DFT results

Q: What does PET-OMat-S (machine-learned potential) give for intermetallic VPt4 [I4/m, tetragonal]?
A: The volume is 15.0 Å³ per atom.

Task: estimate the HSE06 hybrid DFT result for ordered IrSn0.5Ge0.5 [P-6m2, hexagonal] (1 + 1 superlattice) (remark: doubtful: it includes the strain energy of another functional's geometry).
Answer: energy of formation -0.33 eV per atom

Q: What does r²SCAN-L give for HfZrAl [C2/m] (2 + 2 superlattice)?
A: The calculated band gap is 0.00 eV.

Task: estimate the DFT-LDA result for MgCu2SnSe2S2 [P2] (1 + 1 superlattice).
Answer: density of states within about 0.4 eV of the Fermi level 0.179 states/eV per atom